| compound | space group | system | functional | remark | solution energy of Zn relative to bulk Zn [eV] |
|---|---|---|---|---|---|
| tantalum heminitride | P-31m, #162 | point defect Zn_i | DFT (r2SCAN) | not checked against measurements; it pushes an atom of N off its site | 5.52 |